DFT results

When the recoil ejection of F from the surface of hydroxylated monoclinic HfO$_2$(-111) (2.3 terminal and 2.3 bridging OH per nm²) with OH replaced by F at 3.1 per nm² (kick along the outward normal to the F atom, which has 2 F-Hf bonds to the surface and lies 0.81 Å below the highest atom, 1.31 nm² cell at 0 K) is calculated with HSE06 on r2SCAN geometries (remark: not checked against measurements), the E$_{removal}$ (neutral F to infinite separation, unrelaxed) is 6.80 eV.